Calculated properties

SiGe (F-43m) with S on 3.12% of the Ge sites (7.3×10²⁰ cm⁻³), ordered alloy, periodic array of neutral dopants, at the undoped r2SCAN lattice, site symmetry -43m, no spin-orbit coupling by TASK on r2SCAN geometries (remark: not checked against measurements; another form is close in energy, and other methods may prefer it; its carriers are neither clearly free nor bound) => dopant-induced VB edge shift (host-core reference) -0.109 eV, spectral weight PKm(k) of the valence band edge state 96 %, sulfur character of the valence band edge 1.5 %
gas-phase oxidative addition Ir(C2H4)Cp + Cl2 → Ir(C2H4)CpCl2 by ωB97M-V on a saddle from the learned potential OrbMol-v2 (remark: not checked against measurements; DFT didn't confirm this saddle) => electronic energy of the singlet transition state relative to the separated reactants -124.1 kJ mol⁻¹
an N dangling bond (backed by two Si) with Se in place of the N near the interface of Si3N4 on the polar faces of GaN, 2.5 Å into the amorphous Si3N4 from interface 2, the N face, (000-1), of GaN against Si3N4 by HISS (remark: one site in one model; not checked against measurements) => passivation reaction energy (negative if exothermic) exchanging atoms with trigonal Se and N2 molecules (Fermi level at mid-gap of GaN) -1.17 eV
P_ad on the (100) face of Rh, 1.7 P atoms per nm², energetically preferred site by rev-vdW-DF2 => lowest of the three vibrational frequencies of P (host atoms fixed) 273 cm^-1, frequency ν of the second stiffest of the three localized P modes with the host held fixed 275 cm^-1, highest of the three vibrational frequencies of P (host atoms fixed) 275 cm^-1
reaction Ni(CH2CHCH2)(Cp)* → Ni(Cp)* + CH2CHCH2* on Si-terminated NiSi2(111) precovered with 5.2 H per nm², slab cell with a surface area of 1.15 nm² by harmonic transition-state theory on r2SCAN+rVV10//rev-vdW-DF2 (remark: the same calculation in rev-vdW-DF2 missed its lab check on clean surfaces' barriers; the layer rearranges into a higher form than its reference, and a lower one may exist; DFT didn't follow the whole path; may be too fast, as any rise to the separated fragments isn't counted) => log10(k1/s⁻¹), forward step, T = 200 °C 6.5, log10(k1/s⁻¹), forward step, T = 300 °C 7.8, log10(k1/s⁻¹), forward step, T = 400 °C 8.8, log10 of the unblocked reaction probability per gas-surface encounter at 300 °C (no blocking by the layer) 0.0
Si3Ge (P-4m2) with In on 0.521% of the Si sites (1.9×10²⁰ cm⁻³), ordered alloy, periodic array of neutral dopants, site beside 2 Si and 2 Ge, at the undoped r2SCAN lattice, site symmetry mm2, no spin-orbit coupling by r2SCAN (remark: not checked against measurements; another form is close in energy, and other methods may prefer it) => valence band maximum minus Fermi energy for the pristine crystal with an equal number of holes in the rigid-band picture 0.124 eV, rigid-band density of states at the Fermi level of the undoped host at the same hole concentration 2.6e+21 per eV per cm³
AlN (aluminum nitride), Os at the Al position, N↑ − N↓ equivalent to 1 μB at q = 0 and 2 μB at q = -1 by r2SCAN + one-dimensional multiphonon theory with HSE06 coupling (remark: such values missed their lab check badly, and real capture can be far faster) => σn (direct multiphonon, 300 K, q = 0) 1.9e-19 cm²
ZrCl4 on 1 ML F-capped Si(111) (one F atop each top Si), coverage 0.87 per nm², reacted: split into ZrFCl3 (with F from the surface, on F) and Cl (on Si), 1 Zr-Cl bond opened by ωB97M-V//r2SCAN+rVV10 (remark: not checked against measurements; an idealized termination; other products may be lower) => E_ads for reactive adsorption from the gas phase (negative if exothermic) -0.62 eV
short-circuited NiAl(110)/wurtzite ZnO(0001)/NiAl(110) capacitor, tFE = 8 cation layers, NiAl (CsCl type) strained to match the FE, single domain, abrupt metal/FE interfaces by HSE06 band edges on the r2SCAN+rVV10 line-up (remark: this method missed its lab check; carriers spilled into the film in r2SCAN+rVV10, so barriers and fields reflect a pinned band edge, not the interface) => electron Schottky barrier height with polarization pointing away from the interface -0.61 eV, Schottky barrier for electrons ΦBn (P toward the contact) 0.50 eV, hole SBH at the interface on the tail side of the polarization vector 3.15 eV, Φp (P pointing toward the interface) 2.05 eV
reaction Ni(tmeda)Cl2* → Ni(tmeda)Cl* + Cl* on Ni/Si-terminated NiSi(111) precovered with 5.2 Cl per nm², 1.54 nm² cell, tmeda: tetramethylethylenediamine by RPBE//rev-vdW-DF2 (remark: the layer rearranges into a higher form than its reference, and a lower one may exist; the search may have missed a lower arrangement of the layer; any barrier to entering the layer is left out; may be bound too weakly, as this method favours another spin) => energy of the activated complex relative to the reactant in the gas phase 1.08 eV
missing O atom near the interface of amorphous Hf0.5Zr0.5O2 with amorphous SiO2, in the amorphous Hf0.5Zr0.5O2, 1.2 Å away from interface 1 by TASK (remark: one site in one model; a metastable level in HSE06; the same calculation in HSE06 missed its lab check) => +1/0 CTL referenced to the VBM of amorphous Hf0.5Zr0.5O2 3.44 eV
Si3N4 on Si(001), N atom (bonded to 2 Si at 1.66 to 1.67 Å with an angle of 128°; 2.5 Å from the defect's centre; 0.3 Å into the amorphous Si3N4 from the interface) at interstitial H (charge -1; 0.8 Å into the Si from the interface) in a stack by HSE06 ΔSCF (remark: atoms' shifts narrowly missed their lab check; one small model of the interface) => N 1s binding energy shift relative to the average inside the defect-free amorphous Si3N4 -2.48 eV
amorphous HfF4, ligand transfer F* + BBr3 → Br* + BFBr2, which hands Br to a top Hf atom (originally bonded to 6 F), 1.39 nm² cell by transition-state theory on HSE06-D3(BJ)//r2SCAN+rVV10 (remark: r2SCAN+rVV10 missed its lab check on barriers; one site of one small amorphous model) => log10 of the pseudo-first-order rate constant in s⁻¹ per free site, from the gas at 1 Torr and 150 °C 3.8, log10 of the pseudo-first-order rate constant in s⁻¹ per free site, from the gas at 1 Torr and 250 °C 3.2, log10 of the pseudo-first-order rate constant in s⁻¹ per free site, from the gas at 1 Torr and 350 °C 2.7
freestanding (010)-oriented HfO2 thin film 6 cation layers thick, cut from the ferroelectric orthorhombic Pca2_1 phase, polar axis c, 2×1 cell, bare, doped with 2 La for Hf and 1 O vacancy per 53 Å² cell, dopants in the outermost cation layer at the face with the higher vacuum level before doping by PBEsol on r2SCAN+rVV10 geometries (remark: not checked against measurements; includes a lasting rearrangement of the host) => dopant solution energy (source: hexagonal La2O3, sink: monoclinic HfO2) -0.667 eV per La, ΔE_vac(doped) − ΔE_vac(undoped), both taken as the originally higher-E_vac face minus the originally lower one -2.21 eV
an extra Sc atom in amorphous Si2N2O, charge +1, Fermi level at mid-gap, mean over cells' lowest sites by HSE06 on r2SCAN geometries (remark: not checked against measurements; a learned potential made the glass; the guest binds to a flaw of the glass in some cells; the glass settled further in some cells) => dissolution energy with respect to a free Sc atom -5.66 eV
the reaction Al(acac)(CH3)2* → Al(CH3)2* + acac* on Ru(10-11), acac: acetylacetonate by RPBE//rev-vdW-DF2 (remark: the path may rise further; only an estimate, as no saddle converged) => barrier height from the adsorbed reactant to the transition state 1.48 eV, energy of the activated complex relative to the reactant in the gas phase 1.07 eV